Simulation summary

r²SCAN (on a learned potential's structures, which DFT didn't relax again where its forces were small, with any size correction from that potential's own relaxations) gives MgNi2F6 in P42/mnm, #136 (ion: F, by: vacancy, directions: 3) a 3D F vacancy migration barrier of 0.893 eV.

r²SCAN (on a learned potential's structures, which DFT didn't relax again where its forces were small, with any size correction from that potential's own relaxations) gives K2NiF4-type Rb2NiF4 (remark: here with no correction for the supercell's size) a 3D F vacancy migration barrier of 1.195 eV.